{"formula": "ordered PtGe0.5Si0.5", "case": "film, in (100) orientation,, thickness ≈ 7 Å, indexed as {110} in the underlying tetragonal cell, Ta substituted for the outermost Ge", "xc": "PW91", "work function [eV]": 4.80}
{"formula": "V3B4", "sg": "Immm", "case": "(100) facet, slab thickness = 7.4 Å", "xc": "DFT-PBE", "work function [eV]": 4.55}
{"formula": "SbAsP2", "sg": "P1", "case": "sheet, 3 layers", "xc": "PBE+D3(BJ)", "remark": "doubtful", "work function [eV]": 3.66}
{"formula": "tetragonal Cu3Ba2YO6", "case": "(101) facet, slab thickness = 3.7 Å", "xc": "DFT-PBE", "work function [eV]": 4.00}
{"formula": "Pb5Sb", "sg": "R32", "case": "(10-10) facet, slab thickness = 3.4 Å", "xc": "DFT (LDA)", "work function [eV]": 4.03}
{"formula": "ordered Sb2S1.5Te1.5", "case": "sulfur-site chlorine (ClS) (5-fold site) in a sheet, 1/6 substitution", "xc": "DFT-PBE", "remark": "doubtful", "work function [eV]": 4.13}
{"formula": "LiPd2Sb", "sg": "Fm-3m", "case": "(110) surface, 9.0 Å film", "xc": "DFT-r2SCAN", "work function [eV]": 4.21}
{"formula": "Sn2AuIrZr2", "sg": "R3m", "case": "(11-20) facet, slab thickness = 6.8 Å", "xc": "DFT-PBEsol", "work function [eV]": 4.31}
{"formula": "LiAg", "case": "(110) film, about 13 Å thick, with Hf for the outermost Li", "xc": "DFT-PBE", "work function [eV]": 3.86}
{"formula": "Al3Ni", "sg": "R-3m", "case": "(11-20) facet, slab thickness = 8.5 Å", "xc": "DFT-PBEsol", "work function [eV]": 4.22}
{"formula": "InAl5N6", "sg": "C2/m", "case": "(010) facet, slab thickness = 4.4 Å", "xc": "DFT-r2SCAN", "work function [eV]": 4.38}
{"formula": "WS2", "case": "tungsten-site vanadium in a sheet, doped with 25% vanadium, biaxially strained in-plane by +0.5%", "xc": "SCAN", "work function [eV]": 5.96}